Simulation summary

Ru(0001)/a-Al<sub>2</sub>O<sub>3</sub>/Ru(0001), mean line of the regular Ru atoms inside the electrode in a stack; LAK ΔSCF on r2SCAN geometries (remark: one small model of the interface; the stack has a lower, rebuilt form); Ru 3d binding energy relative to gas-phase RuO<sub>4</sub> (solid referenced to the Fermi level, gas to the vacuum level) -15.23 eV